At the PBEsol ΔSCF on r²SCAN+rVV10 geometries level, a surface Hf atom (bonded to 6 O, and to F of the adsorbate; 1.6 Å below the adsorbate-free surface's top heavy atom; one of 2 alike) beside intact adsorbed SiF4 on monoclinic HfO2(-111) hydroxylated to 2.3 bridged and 2.3 terminal OH groups/nm² (coverage = 0.76/nm2) (remark: its lab check passed, but had no case like this; less sure for a transition metal in a compound) shows a Hf 4f7/2 BE shift from the substrate signal of 0.31 eV.